First-principles data

TaZrGe₂O₈ (Pmm2) by PBE+D3(BJ) (remark: doubtful) → density of states within about 0.4 eV of the Fermi level 0.171 states/eV per atom